Simulation summary

Q: What does r²SCAN give for calcium diazenide (CaN2) [Cmcm]?
A: The mean atomic volume is 14 Å3/atom.

Q: What does HSE06 give for CuZnGaSe2S [C222]?
A: The mean atomic volume is 21 Å3/atom.

Task: estimate the r²SCAN result for Mn2IrPd2Be intermetallic [P4/mmm].
Answer: mean atomic volume 13 Å3/atom

Q: What does r2SCAN+U+rVV10 give for InCrBr7 (indium chromium bromide) [P-1]?
A: The mean atomic volume is 34 Å3/atom.